Simulation summary

formula; system; method; remark; spin-only total magnetic moment of the supercell, charge state +2 [μ_B]; d(Hf–Hf), shortest across the vacancy in the +2 charge state [Å]
O vacancy in the vicinity of the a-In2O3/a-HfO2 interface; at a depth of 0.0 Å in amorphous HfO2 from interface 1, with 3 Hf and 1 In nearest neighbors; HSE06; one site in one model; 0.00; 3.42